## calcium disilicide in R3̄m, no. 166, 0.2 at.% excess Si
PBEsol + dilute-defect thermodynamics results
remark: the same calculation in r2SCAN missed its lab check on diffusion in compounds; a lower path may exist; may not be converged with the cell's size
Q_eff ∥ c (300 °C, Ca antisite-vacancy pair, formation + migration): 8.93 eV